{"compound": "monoclinic BiOSeTl", "space_group": "No. 12", "method": "DFT (LDA)", "remark": "doubtful", "electron band mass [m_e]": 0.15}
{"compound": "Sr2ZrRuO6", "space_group": "I4/m", "system": "+2.4% biaxial strain in the (001) plane", "method": "DFT-r2SCAN", "average DOS within approximately ±0.2 eV of the Fermi level [states/eV per atom]": 0.262, "spin polarization ratio near the Fermi energy [%]": -100, "maximum local spin moment [Bohr magnetons]": 1.468, "energy difference ΔE with respect to the unstrained lattice [meV atom⁻¹]": 14.01, "average in-plane stress (tensile positive) [GPa]": 6.955}
{"compound": "trigonal C2SiTa", "space_group": "No. 156", "method": "RPBE", "remark": "doubtful: it includes the strain energy of another functional's geometry", "E_form [eV atom⁻¹]": 0.08}
{"compound": "ZrTiN2I2", "space_group": "Pmm2", "system": "-1.6% uniaxial strain along [100]", "method": "PBE+D3(BJ)", "cell parameter a [Å]": 3.567, "unit cell dimension b [Å]": 4.027, "lattice parameter c [Å]": 9.159, "D_calc [g/cc]": 5.311, "average nearest-neighbor distance [Å]": 2.329, "minimum distance from I to its nearest neighbors [Å]": 2.814}
{"compound": "monoclinic As2FePdSe2", "space_group": "No. 4", "system": "+3% [100]/[010] shear strain", "method": "DFT-PBEsol", "energy difference ΔE with respect to the unstrained lattice [meV atom⁻¹]": 3.252, "shearing stress [GPa]": 2.082}
{"compound": "tetragonal AlBi2O6Sc", "space_group": "No. 123", "system": "P = 6 GPa", "method": "DFT-PBE", "volume change [%]": -3.344}
{"compound": "monoclinic Ba3FeO9Ta2", "space_group": "No. 12", "method": "PBE+U", "maximum local spin moment [Bohr magnetons]": 3.750}
{"compound": "hexagonal NSc", "space_group": "No. 194", "system": "ε_biax = -0.75% in the (0001) plane", "method": "optB88-vdW", "electron band mass [m_e]": 0.37}